First-principles data

* surface reaction SiH<sub>4</sub>_ad → SiH<sub>3</sub>_ad + H_ad on Si-terminated TaSi<sub>2</sub>(10-12) in the presence of 9.2 coadsorbed Cl per nm², slab area 1.53 × 10⁻¹⁴ cm² per cell: harmonic transition-state theory on r2SCAN+rVV10//rev-vdW-DF2 (remark: the same calculation in rev-vdW-DF2 missed its lab check on clean surfaces' barriers; the layer has a lower arrangement that the search missed; the surface itself rearranges; the layer rearranges into a higher form than its reference, and a lower one may exist; may include a further rebuilding of the surface; the layer is metastable) log10 of the reaction probability per collision from the gas (300 °C, if the layer doesn't block it) -10.1
* wurtzite BeO in P63mc, interstitial Mo, in the lowest form on its migration path: DFT-PBEsol (remark: the supercell may bias an open shell's anisotropy; not checked against measurements) lowest principal value of the elastic dipole (positive if it expands the crystal) (charge +2, Fermi level at the valence band top) 21.9 eV, middle principal value of the elastic dipole (positive if it expands the crystal) (charge +2, Fermi level at the valence band top) 24.1 eV, highest principal value of the elastic dipole (positive if it expands the crystal) (charge +2, Fermi level at the valence band top) 49.8 eV